First-principles data

orthorhombic CSi₇ (space group Amm2), (100) in-plane biaxial strain of +2.4%, no out-of-plane cell relaxation by r²SCAN (remark: doubtful) -> strain energy Es 16.84 meV/atom
orthorhombic SnMgSiO₅ (space group Amm2), uniaxially strained by +2.4% along [001] by GGA-PBE -> strain energy Es 3.787 meV/atom, axial stress under uniaxial loading (tensile positive) 4.326 GPa
monoclinic Ta₅W₃ (space group P2/m), applied [001]–[010] shear of +3% by PET-MAD-S 1.6 (machine-learned potential) -> strain energy Es 2.278 meV/atom, shear stress 1.464 GPa
GaAlPSb (space group Pmm2), +2% biaxial strain in the (010) plane, other dimensions held by r²SCAN -> strain energy Es 9.708 meV/atom, average in-plane stress (σxx + σyy)/2 (tensile > 0) 3.038 GPa
beta-Ga₂O₃ (space group C2/m), (001) biaxial strain, ε = +1.5% by MACE-MPA-0+D3(BJ) (machine-learned potential) -> strain energy Es 4.807 meV/atom, average in-plane stress (σxx + σyy)/2 (tensile > 0) 4.704 GPa
trigonal Ge₃N₄ (space group P31c), (101̄0) in-plane biaxial strain of +2%, no out-of-plane cell relaxation by PET-OMAD-S (machine-learned potential) -> strain energy Es 12.16 meV/atom, average in-plane stress (σxx + σyy)/2 (tensile > 0) 7.655 GPa
PbVO3 (space group P4mm), +1.6% biaxial strain in the (110) plane by PET-OMat-S (machine-learned potential) -> strain energy Es 3.074 meV/atom, average in-plane stress (σxx + σyy)/2 (tensile > 0) 2.020 GPa
trigonal Co₉WTaTi (space group P3m1), uniaxially strained by -1.2% along [0001] by EAM (force field) -> strain energy Es 1.528 meV/atom, axial stress under uniaxial loading (tensile positive) -3.265 GPa
CoNiSi4 (space group R-3m), +2% uniaxial strain along [11-20] by GFN1-xTB (tight binding) -> strain energy Es 1.681 meV/atom, axial stress under uniaxial loading (tensile positive) 1.906 GPa
hexagonal ZrCl₃ (space group P6₃/mcm), (0001) biaxial strain, ε = +1.6% by DFT-LDA -> strain energy Es 1.398 meV/atom, average in-plane stress (σxx + σyy)/2 (tensile > 0) 0.582 GPa
monoclinic MoNbTiSi₆ (space group P2), (001) in-plane biaxial strain of +2.4%, no out-of-plane cell relaxation by PET-OMAD-S (machine-learned potential) -> strain energy Es 19.92 meV/atom, average in-plane stress (σxx + σyy)/2 (tensile > 0) 9.122 GPa
beta-Si₃N₄ (space group P6₃/m), uniaxially strained by +2.4% along [0001] by GFN1-xTB (tight binding) -> strain energy Es 6.345 meV/atom, axial stress under uniaxial loading (tensile positive) 7.406 GPa